Computed values

| crystal | space group | functional | bulk modulus K [GPa] |
|---|---|---|---|
| Ti3ZnAl2 | P4/mmm | PET-OMat-S (machine-learned potential) | 106 |
| Sr2Mn4Si3Ge | Amm2 | DFT (r2SCAN) | 66 |
| ordered CsRbK$_{0.5}$Na$_{0.5}$As | P3m1, No. 156 | PET-OMat-S (machine-learned potential) | 11 |
| TiCu2Ni3 | Imm2 | hybrid DFT (HSE06) | 175 |